Computed values

* Mn3Ru3In2C2 in P4mm, sheared by +2.4% between the [001] and [110] axes: PBEsol magnetic moment 0.70 μB per atom
* CrAs in P63/mmc: SCAN magnetic moment 1.49 μB per atom [experimental value: CrAs (zincblende, F-43m): saturation moment per atom 1.5 μB (film, 300 K, epitaxial on GaAs(001), field in plane, SQUID magnetometry)]